Calculated properties

Q: What does an index that was given by hand give for half-Heusler NbIrGe in F-43m (gap: HSE06, wavelength: 365, period: 100, width: 30, height: 150) (remark: with an index that was given by hand)?
A: The 365 nm transmittance as a wire-grid polarizer is 58 %, the 365 nm refractive index (RI) of the film is 4.03 and the film extinction coefficient at 365 nm is 2.47.

Task: estimate the Meep, on r²SCAN with the gap of HSE06 result for Sc5Zr4TiCo5Ni5As10 in R3m.
Answer: 365 nm transmittance as a wire-grid polarizer 58 %